Simulation summary

Calculations on intact adsorbed AlEt3 on adsorbate-free W(110) (adsorbed at a surface density of 0.88 × 10¹⁴ per cm²) with r2SCAN on r2SCAN+rVV10 geometries (remark: at best metastable, as a reacted form is lower) yield a work function with the adsorbate of 3.92 eV.
With r2SCAN on r2SCAN+rVV10 geometries, we obtain for intact adsorbed Ge(NMe2)4 on bare Cu(111) (coverage 1.14 per nm²) a work function with the adsorbate of 2.95 eV.